First-principles data

[rev-vdW-DF2] MgCu₂ [Fd3̄m, no. 227]: rigidity modulus μ of the isotropic aggregate = 37.4 GPa, isotropic modulus of elasticity E = 98.9 GPa, Poisson coefficient ν in the isotropic approximation = 0.324, single-crystal elastic constant C11 = 131 GPa, single-crystal elastic constant C12 = 74.8 GPa, single-crystal elastic constant C13 = 74.8 GPa [experiment: shear modulus = 36 GPa (Voigt average from measured stiffnesses), C11 = 123 GPa, C12 = 71.7 GPa]